The reaction GeH4(g) → GeH3* + H* (dissociative adsorption) at two neighbouring top atoms (bare C and bare C) on otherwise H-terminated 4H-SiC(000-1) (0.98 nm² slab cell) was studied in r²SCAN+rVV10, where its zero-point vibrational energy (ZPVE) correction to the adsorption energy of the reactant before it reacts equals 0.02 eV and its zero-point vibrational contribution to the energy of reaction, with the separated reactants as the zero of energy and the product as the final state equals 0.16 eV.
Within r2SCAN, a Si atom (bonded to 4 O at 1.59 to 1.66 Å; 5.0 Å into the amorphous SiO2 from the electrode's outer plane) in a stack of a-SiO2 with Pt(111) top and bottom electrodes (remark: one small model of the interface; the stack has a lower, rebuilt form) is found to have a Bader partial charge q of silicon (ground state) of 3.33 e and a core-hole-induced increase in on-site electron occupation for bands within about 1 eV of EF of 0.00.
Ti on Al's site next to Zr on Al's site in wurtzite AlN (P63mc) (charge +1, spin 1/2, about Cs symmetry, nucleus: Al with 4 N at 1.87 to 1.90 Å, 2.96 Å from the atom with the most spin, mean of 2 alike) was studied in HSE06 (remark: the isotropic part lacks core polarization), where its ²⁷Al Fermi contact coupling A_iso equals 3.53 MHz and its ²⁷Al anisotropic hyperfine constant b (A∥ = a + 2b) equals 0.62 MHz.
an individual In adatom at the Zn(0001) B-step with triangular microfacets was studied in transition-state theory on r²SCAN+rVV10 (remark: this method missed its lab check on barriers; the prefactor is assumed, and may be tenfold off), where its interlayer mass-transport rate per path, exchange mechanism, downward, at 25 °C equals 1.1e+08 s⁻¹, its interlayer mass-transport rate per path, exchange mechanism, downward, at 100 °C equals 6.9e+08 s⁻¹, its interlayer mass-transport rate per path, exchange mechanism, downward, at 250 °C equals 5.4e+09 s⁻¹ and its interlayer mass-transport rate per path, exchange mechanism, downward, at 400 °C equals 1.7e+10 s⁻¹.
Within r²SCAN with half a core hole, an O atom (neighbours Ga at 1.87 Å (which has 4 O), Ga at 1.88 Å (5 O), In at 2.22 Å (6 O), Zn at 2.37 Å (4 O)) in amorphous InGaZnO4 with a low mass density of 5.24 g cm⁻³ (undefected host, quenched structure no. 6, broadening width 1 eV, energies corrected to reproduce the experimental peak in ZnO) (remark: not checked against measurements; a learned potential made the glass) is found to have a σ_peak (O K-edge absorption, 1st of 2 peaks) of 1.03 Mb and an oxygen K-edge photoabsorption cross section at peak 2 of 2 of 1.35 Mb.
thermal ALD of ZrSi2 on Si-terminated ZrSi2(021) (axes c < a < b) from ZrCp2Cl2, then SiH3N(CH3)2 (doses: 10 Pa for 2 s then 100 Pa for 10 s, with 5 s purges) was studied in a mean-field microkinetic model on r²SCAN+rVV10//rev-vdW-DF2 (worse than guessing on published processes) (remark: this model missed its lab check; the model has no sink for the precursor's carbon, so any that stays limits growth; no growth of ZrSi2, with solid Si3N4 favoured; that may be false, as this functional puts deposition too far uphill), where its net number of Si atoms deposited per unit area per cycle at 400 °C equals 0.00 atoms/nm² and its net number of Zr atoms deposited per unit area per cycle at 400 °C equals 0.00 atoms/nm².
An O atom (bonded to 4 In; 2.76 Å from the defect) at two interstitial H from a split H2 (charge 0; as one H on metal and a hydroxyl; the metals nearest to either H are In at 1.8 Å, In at 2.6 Å, In at 2.6 Å, In at 2.6 Å and In at 2.7 Å) in amorphous In-Ga-Zn-O (In:Ga:Zn = 4:1:1) was studied in r2SCAN (remark: not checked against measurements; a learned potential made the glass; with the core hole its sign may differ), where its initial-state contribution to the O 1s binding energy shift from the average over O atoms in the defect-free film equals 0.37 eV and its O 1s BE shift (initial state only, same atom, defective minus pristine) equals -0.23 eV.
Within rev-vdW-DF2, an ordered monolayer of the amine C8H19N (R-NH2 → RNH2*, R = octyl) on bare β-Ga2O3(010) (1.46 molecules per nm², 1 per cell) (remark: not checked against measurements; the uncoated surface has a lower, rebuilt form) is found to have an average reaction energy per adsorbate (uncoated surface and gas as reference, negative = favourable) of -2.62 eV and a reaction energy per unit area relative to the uncoated surface and gas-phase molecules (negative = favorable) of -3.8 eV/nm².
Within r2SCAN, the 16 non-hydroxyl O atoms (those within 4 Å of the defect) at an O vacancy holding two H (charge +2; as one H on metal and a hydroxyl; the missing O was bonded to 1 Ga and 3 Zn; nearest metals Ga at 1.8 Å, Zn at 1.9 Å, Zn at 2.5 Å, Ga at 3.2 Å and Zn at 3.2 Å) in Ga-Zn-O in the amorphous phase (Ga:Zn at. ratio 1:5) (remark: not checked against measurements; a learned potential made the glass; without the cell's charged background, about 0.2 eV higher per unit of positive charge) is found to have an average defect-induced change in the initial-state O 1s binding energy of the same atoms of 0.12 eV.
Within HSE06 on r²SCAN geometries, an In atom (neighbours O at 2.04, 2.10, 2.10, 2.12, 2.37 and 2.50 Å; nearest metal Zn at 3.05 Å; 2.33 Å from the defect) at interstitial H (charge +1; as a hydroxyl; nearest metals In at 2.3 Å, In at 2.5 Å, In at 2.6 Å, Zn at 2.7 Å and In at 2.8 Å) in amorphous In-Ga-Zn-O (In:Ga:Zn = 3:2:1) (remark: such values missed their lab check, which had only other elements; a learned potential made the glass) is found to have a ¹¹⁵In NMR quadrupolar coupling parameter C_Q of -240 MHz and a quadrupolar asymmetry parameter ηQ of 0.89.
One impact of a neutral 75 eV Ar atom on (2×1)-reconstructed silicon (100) surface with one fluorine atom bonded to each dimer atom (along the normal, straight-in line passing 1.31 Å from Si (z = −2.5 Å) and 0.63 Å from Si (z = −3.9 Å), z from the top, slab at 0 K, depth convention positive below the host's highest atom) was studied in r²SCAN molecular dynamics (remark: one trajectory, not a mean), where its kinetic energy of the substrate at t = 21.3 fs equals 0.46 eV, its kinetic energy of the substrate at t = 24.8 fs equals 0.53 eV, its kinetic energy of the substrate at t = 39.1 fs equals 21.37 eV, its kinetic energy of the substrate at t = 44.2 fs equals 53.74 eV, its kinetic energy of the substrate at t = 208.9 fs equals 9.51 eV and its kinetic energy of the substrate at t = 349.6 fs equals 5.18 eV.
The 18 Zn atoms in amorphous In-Ga-Zn-O (In:Ga:Zn = 1:2:1) (quenched sample no. 6, free of defects) was studied in HSE06 on r²SCAN geometries (remark: such values missed their lab check; a learned potential made the glass), where its mean absolute ⁶⁷Zn NQCC (C_Q) over all Zn nuclei equals 22.2 MHz, its ⟨abs(C_Q)⟩ of ⁶⁷Zn over the 13 sites with 4 Zn–O bonds each equals 24.6 MHz and its ⟨abs(C_Q)⟩ of ⁶⁷Zn over the 5 sites with 5 Zn–O bonds each equals 16.0 MHz.
Vacancy-mediated migration of Pd in Ti2CN (I41/amd, No. 141) (ordered compound, not a random alloy, X_Ti–V_Ti pair (X = migrating atom)) was studied in PBEsol on r²SCAN geometries (remark: the same calculation in r2SCAN missed its lab check; diffusion in real samples may be far faster), where its diffusion activation energy at the equilibrium vacancy concentration, bulk Ti reference equals 9.61 eV.
Within B2GP-PLYP-D3(BJ)//ωB97X-D3(BJ), the gas-phase dissociative electron attachment e⁻ + YCl2(NMe2) → YCl(NMe2) + Cl⁻ (remark: not checked against measurements) is found to have a thermochemical threshold Eth(0 K) of 1.88 eV.
YCoSi2 (Cmcm, No. 63) was studied in RPBE + Boltzmann transport (remark: the same calculation in r2SCAN missed its lab check), where its electrical resistivity due to phonon scattering at 673 K, current along a equals 55.2 micro-ohm cm, its ρb(673 K), phonon-limited equals 188 micro-ohm cm, its ρph along the c axis at 673 K equals 42.4 micro-ohm cm and its directionally averaged electron-phonon resistivity at 673 K equals 63.8 micro-ohm cm.
Within HSE06, an interstitial O defect in the near-interface region of an Al2O3/4H-SiC(0001) stack (a-Al2O3 on 4H-SiC(000-1), C face, interface 2, 0.5 Å into the Al2O3, neighbours 3 Al at q = 0, 4 Al at q = -2) (remark: one site in one model; the defect moves or rebonds away from this site) is found to have a net magnetic moment (spin only) in charge state 0 of 0.00 μB, a d_min of the O atom (bond to Al, q = 0) of 1.807 Å and an IAO atomic charge of O for the defect in charge state 0 of -0.92 e.
Within PBEsol on rescaled r²SCAN geometries, interstitial I in titanium monocarbide (Fm-3m, No. 225) (minimum-energy configuration, I_C plus kicked-out C, I coordination 6 Ti + 13 C, off-lattice host C, μ_I from HI (reactant) and H2 (product)) (remark: not checked against measurements; the small cell strains the interstitial, raising its energy) is found to have an energy of solution ΔE_sol (ZPE not included) of 9.07 eV and a solution energy with zero-point vibrational energy (ZPVE) evaluated at the r2SCAN level of 9.10 eV.
An O atom (bonded to 2 In and 1 Ga at 1.86 to 2.12 Å) in In-Ga-O in the amorphous phase (In:Ga at. ratio 1:1) (quenched sample no. 8, free of defects) was studied in r2SCAN (remark: such values missed their lab check; a learned potential made the glass), where its oxygen-17 quadrupolar coupling C_Q equals 3.62 MHz and its quadrupolar asymmetry parameter ηQ equals 0.68.
Within optB86b-vdW on r²SCAN geometries, vacancy-mediated migration of Mn in Nb4N3 (I4/mmm, No. 139) (Nb sublattice, paired with V_Nb, rich limits at the elemental references or the onset of spontaneous vacancy formation, other compounds not considered) (remark: the same calculation in r2SCAN missed its lab check; diffusion in real samples may be far faster) is found to have an activation energy of diffusion with equilibrium vacancies, Nb-rich of 5.15 eV and an activation energy of diffusion with equilibrium vacancies, N-rich of 3.14 eV.
the gas-phase reaction Hf(CH3O)3Cp + SiF(OH)(OSiH3)2 → Hf(OSiF(OSiH3)2)(CH3O)2Cp + CH3OH (second reactant: a molecular model of a silanol beside a fluoride; surface modeled: silica) was studied in transition-state theory with Eckart tunneling on ωB97M-V//ωB97X-D3(BJ) (remark: not checked against measurements; overstated, as the saddle lies below the reactants), where its log10(k∞/k_coll) at 100 °C equals -2.3.
Within G0W0@ωB97X-D3(BJ)//ωB97X-D3(BJ), gaseous MoI2 (name: molybdenum diiodide) (remark: not checked against measurements) is found to have an electron binding energy of occupied level 7, numbered downward from the highest with degenerate levels taken together of 10.5 eV, an electron binding energy of occupied level 8, numbered downward from the highest with degenerate levels taken together of 10.7 eV, an electron binding energy of occupied level 9, numbered downward from the highest with degenerate levels taken together of 10.8 eV, an electron binding energy of occupied level 10, numbered downward from the highest with degenerate levels taken together of 11.0 eV, an electron binding energy of occupied level 11, numbered downward from the highest with degenerate levels taken together of 11.0 eV and an electron binding energy of occupied level 12, numbered downward from the highest with degenerate levels taken together of 11.3 eV.
Within PBEsol ΔSCF on r²SCAN+rVV10 geometries, an F atom (bonded to Si of the surface) of reacted ClF3 (split into ClF (with no bond to the surface), CH3F (with CH3 from the slab, with no bond to the surface) and F (on Si)) on α-cristobalite SiO2(101) with a surface Si–CH3 density of 4.9 nm⁻² (adsorbed at an areal density of 0.61/nm²) (remark: not checked against measurements; other products may be lower) is found to have a F 1s chemical shift referenced to gas-phase ClF3, mean of 3 F bonded to Cl of -1.43 eV.
Within rev-vdW-DF2, the band of the W-O stretch of O bonded to Mo and W (mixed with the Mo-O stretch of O bonded to Mo and W; one mode per cell) at the reacting site after the step MoO2Cl2 → MoO2Cl* + Cl* on adsorbate-free W(110) (lateral cell size 1.1 nm²) (remark: not checked against measurements; the product may have lower forms) is found to have an IR intensity per cell from the dynamic dipole normal to the surface of 9.6 km/mol.
Within r²SCAN ΔSCF, the O atom (of those within 4 Å) whose 1s level changes most at an O vacancy holding one H (charge -1; with two electrons trapped on metals) in amorphous In-Ga-Zn-O (In:Ga:Zn = 5:1:3) (remark: not checked against measurements; a learned potential made the glass; without the cell's charged background, about 0.2 eV higher per unit of positive charge; most sites may ionize in a larger cell; most sites are probably less stable than at charge +1) is found to have an avg. ΔBE(O 1s) (18 sites, vs. mean O BE of the defect-free film) of -0.52 eV, a XPS binding-energy shift of O 1s from the oxygen average in the defect-free film (lowest value among 18 sites) of -1.43 eV, an O 1s core-level binding energy shift relative to the O average in the defect-free film (maximum over 18 sites) of 0.23 eV, a mean O 1s binding-energy shift of the 4 sites coordinated by 2 In and 2 Zn, referenced to the mean for O in the defect-free film of -0.29 eV and an average O 1s binding energy shift of the 3 O atoms coordinated by 1 In, 1 Ga and 1 Zn, with respect to the O average in the defect-free film of -0.53 eV.
Within CCSD(T) with measured sublimation enthalpies and rev-vdW-DF2's formation energy of the solid, TiSi2(s) deposition via Ti(N(CH3)2)4(g) + 2 SiH4(g) → TiSi2(s) + 2 HN(CH3)2(g) + 2 CH3NCH2(g) + 4 H2(g) is found to have a ΔHr at 298 K of 1.67 eV.
Within LAK ΔSCF on r²SCAN geometries, a Zr atom (bonded to 1 H at 2.05 Å and 6 O at 2.13 to 2.40 Å; bonded to the added H; 2.5 Å into the orthorhombic Hf0.5Zr0.5O2 from the electrode's outer plane that the polarization points towards) at interstitial H (1.8 Å into the orthorhombic Hf0.5Zr0.5O2 from the electrode's outer plane that the polarization points towards) in a stack of TiN(111)/o-Hf0.5Zr0.5O2/TiN(111) capacitor (remark: atoms' shifts narrowly missed their lab check; one small model of the interface; the stack's own moments are left out; without the defect, a final state screened by an electron from the metal, up to 1 eV under the poorly screened one; a final state screened by an electron from the metal, up to 1 eV under the poorly screened one) is found to have a Zr 3d core-level shift relative to the same atom in the defect-free structure of 0.42 eV.
gaseous ZnEt(OSiMe3) (name: ethyl(trimethylsiloxo)zinc) was studied in G0W0@ωB97X-D3(BJ)//ωB97X-D3(BJ) (remark: not checked against measurements), where its electron binding energy of occupied level 2, numbered downward from the highest with degenerate levels taken together equals 10.4 eV, its electron binding energy of occupied level 3, numbered downward from the highest with degenerate levels taken together equals 11.7 eV, its electron binding energy of occupied level 4, numbered downward from the highest with degenerate levels taken together equals 12.6 eV, its electron binding energy of occupied level 5, numbered downward from the highest with degenerate levels taken together equals 12.7 eV, its electron binding energy of occupied level 6, numbered downward from the highest with degenerate levels taken together equals 13.0 eV and its electron binding energy of occupied level 7, numbered downward from the highest with degenerate levels taken together equals 13.4 eV.
Ta replacing Hf next to S replacing O in baddeleyite-type hafnium dioxide (charge 0, spin 1/2, on the O site with 3 Hf at a mean 2.08 Å, about C1 symmetry, nucleus: S with 1 Ta at 2.32 Å, 2 Hf at 2.38 to 2.53 Å and 1 O at 2.66 Å, part of the defect, 2.32 Å from the atom with the most spin) was studied in HSE06 (remark: the isotropic part lacks core polarization), where its ³³S hfcc a_iso equals -7.76 MHz and its dipolar part T of the ³³S hyperfine tensor (A∥ = A_iso + 2T) equals 1.26 MHz.
Ti migration by the vacancy mechanism in IrO2 (P42/mnm) (on Ir's site, paired with a vacancy of Ir) was studied in RPBE on r²SCAN geometries (remark: not checked against measurements), where its binding energy of the solute–vacancy pair (positive values mean binding) equals 0.31 eV.
EtSH adsorbed on fluorinated hexagonal La2O3(0001), with 15.0 F per nm² (coverage 0.83 per nm², intact) was studied in rev-vdW-DF2//r²SCAN+rVV10 (remark: not checked against measurements; one of several forms of this termination; the surface is metastable, as it has a lower form), where its adsorption energy, negative when adsorption is favourable equals -0.64 eV.
Within r2SCAN, a Ga atom (bonded to 4 O; 3.03 Å from the defect) at an O vacancy holding one H (charge +1; as H on metal; the missing O was bonded to 1 In and 2 Ga; nearest metals Ga at 2.0 Å, In at 2.1 Å, Ga at 2.2 Å, Ga at 3.1 Å and In at 3.6 Å) in amorphous In-Ga-Zn oxide (In:Ga:Zn = 1:4:1) (remark: not checked against measurements; a learned potential made the glass; without the cell's charged background, about 0.2 eV higher per unit of positive charge; with the core hole its sign may differ) is found to have an initial-state contribution to the Ga 1s binding energy shift from the average over Ga atoms in the defect-free film of -0.16 eV and a Ga 1s BE shift (initial state only, same atom, defective minus pristine) of -0.12 eV.
The reaction HCl(g) → Cl(surface) + 1/2 H2(g) on Cl/Pd(100) with 19.8 Cl atoms nm⁻² adsorbed on the originally clean surface (lateral cell area of 1.21 nm²) was studied in r²SCAN+rVV10 (remark: this method missed its lab check; a rebuilt layer, which a real surface needn't reach; its electronic state is in doubt; r2SCAN+rVV10's magnetism here may be an artefact), where its mean energy of reaction for building up this coverage from zero equals -0.34 eV.